Sr6PbGeO2 [Fm-3m], (110)-oriented surface
functional: r2SCAN
adsorption energy of whole NH3 in r2SCAN: -0.68 eV

ScZrBi2 [R-3m], (10-14) surface
functional: r2SCAN
adsorption energy of whole NH3 in r2SCAN: -1.07 eV

Ga4Al12GeAs15 [R3m], (10-11) surface
functional: r2SCAN
adsorption energy of whole NH3 in r2SCAN: -1.63 eV

Nd4SnBiON [Pmn21], (120)-oriented surface
functional: r2SCAN
adsorption energy of whole NH3 in r2SCAN: -1.08 eV

CaGa2AlAs3 [R3m], (11-20) surface
functional: r2SCAN
adsorption energy of whole NH3 in r2SCAN: -1.23 eV

ScCu14Al [Pmm2], (010) surface
functional: r2SCAN
adsorption energy of whole NH3 in r2SCAN: -1.33 eV

Sc6GeS5 [P6322], (11-20)-oriented surface
functional: r2SCAN
adsorption energy of whole NH3 in r2SCAN: -1.12 eV

TiNi14Si [Amm2], (100)-oriented surface
functional: r2SCAN
adsorption energy of whole NH3 in r2SCAN: -0.62 eV

Y4GaThS4 [I4/m], (310)-oriented surface
functional: r2SCAN
adsorption energy of whole NH3 in r2SCAN: -0.97 eV

Ba4Zn2O [P4/mmm], (001)-oriented surface
functional: r2SCAN
adsorption energy of whole NH3 in r2SCAN: -0.57 eV

Mo7Se8 [P-1], (10-1)-oriented surface
functional: r2SCAN
adsorption energy of whole NH3 in r2SCAN: -1.34 eV

LaTiS3 [Pnma], (001) surface
functional: r2SCAN
adsorption energy of whole NH3 in r2SCAN: -0.93 eV

MgMnSi [P4/nmm], (001)-oriented surface
functional: r2SCAN
adsorption energy of whole NH3 in r2SCAN: -1.01 eV

Mn6Si5 [Ibam], (100)-oriented surface
functional: r2SCAN
adsorption energy of whole NH3 in r2SCAN: -1.24 eV

Sc4As3Se [P-6m2], (10-10) surface
functional: r2SCAN
adsorption energy of whole NH3 in r2SCAN: -1.24 eV

BeGaVO4 [Pnma], (121)-oriented surface
functional: r2SCAN
adsorption energy of whole NH3 in r2SCAN: -1.30 eV

Th4Ge3Bi [R-3m], (01-18)-oriented surface
functional: r2SCAN
adsorption energy of whole NH3 in r2SCAN: -1.11 eV

La11Se8S8 [P-4], (001) surface
functional: r2SCAN
adsorption energy of whole NH3 in r2SCAN: -0.90 eV

ThAu2InAl [P4/nmm], (112)-oriented surface
functional: r2SCAN
adsorption energy of whole NH3 in r2SCAN: -1.18 eV

CaYHf8C3N7 [R3m], (0001)-oriented surface
functional: r2SCAN
adsorption energy of whole NH3 in r2SCAN: -1.03 eV

PrTiO3 [Pnma], (100)-oriented surface
functional: r2SCAN
adsorption energy of whole NH3 in r2SCAN: -0.99 eV

ScHfBi2 [P-3m1], (10-10)-oriented surface
functional: r2SCAN
adsorption energy of whole NH3 in r2SCAN: -1.21 eV

Sr5ZnSn2N2 [P4/mmm], (001)-oriented surface
functional: r2SCAN
adsorption energy of whole NH3 in r2SCAN: -0.62 eV

Ba6ZnSnO2 [Pmma], (010)-oriented surface
functional: r2SCAN
adsorption energy of whole NH3 in r2SCAN: -0.58 eV